Computed values

compound, system, functional, remark, electric quadrupole coupling constant C_Q of the ²H nucleus [MHz], quadrupole asymmetry parameter η
"a-InGaZnO4 (low density, 5.24 g/cc)", "H atom (of a hydroxyl; nearest O at 0.969 and 2.35 Å; its O has In at 2.12 Å (which has 5 O), In at 2.19 Å (6 O)) at an O vacancy holding two H (charge +2; as one H on metal and a hydroxyl; the missing O was bonded to 2 In and 1 Ga; nearest metals Ga at 1.8 Å, In at 2.3 Å, In at 2.4 Å, Ga at 3.2 Å and In at 3.4 Å)", r2SCAN, "such values missed their lab check, which had only other elements; a learned potential made the glass", 0.291, 0.07
amorphous Ga2O3 (a-Ga2O3), "H atom (neighbours Ga at 1.52 Å (which has 4 O); nearest O at 2.39 and 2.40 Å) at interstitial H (charge -1; as H on metal; nearest metals Ga at 1.5 Å, Ga at 2.9 Å, Ga at 2.9 Å, Ga at 3.0 Å and Ga at 3.3 Å)", r2SCAN, "such values missed their lab check, which had only other elements; a learned potential made the glass; usually not the lowest form at this charge", 0.082, 0.04
amorphous oxide with a metal composition of In:Ga:Zn = 2:3:1, "H atom (neighbours Ga at 1.78 Å (which has 5 O), In at 1.99 Å (5 O); nearest O at 2.46 and 2.48 Å) at interstitial H (charge -1; as H on metal; nearest metals Ga at 1.8 Å, In at 2.0 Å, Ga at 2.8 Å, Ga at 3.0 Å and Ga at 3.2 Å)", HSE06 on r2SCAN geometries, "such values missed their lab check, which had only other elements; a learned potential made the glass; usually not the lowest form at this charge", 0.033, 0.70
amorphous oxide with a metal composition of In:Ga:Zn = 2:1:1, "H atom (of a hydroxyl; nearest O at 0.985 and 1.67 Å; its O has Ga at 1.94 Å (which has 5 O), In at 2.20 Å (6 O)) at interstitial H (charge -1; as a hydroxyl; nearest metals Ga at 2.5 Å, Ga at 2.6 Å, In at 2.7 Å, In at 2.7 Å and In at 2.8 Å)", HSE06 on r2SCAN geometries, "such values missed their lab check, which had only other elements; a learned potential made the glass; metals trap two of the electrons, and in HSE06 such forms are almost never as stable as charge +1; includes a lasting rearrangement of the glass", 0.221, 0.04
amorphous oxide with a metal composition of In:Ga:Zn = 1:3:2, "H atom (of a hydroxyl; nearest O at 0.975 and 2.14 Å; its O has Ga at 1.90 Å (which has 4 O), Zn at 2.00 Å (4 O)) at an O vacancy holding two H (charge +2; as one H on metal and a hydroxyl; the missing O was bonded to 2 Ga and 1 Zn; nearest metals Ga at 1.9 Å, Ga at 2.0 Å, Zn at 2.9 Å, Ga at 3.3 Å and Ga at 3.3 Å)", r2SCAN, "such values missed their lab check, which had only other elements; a learned potential made the glass", 0.267, 0.07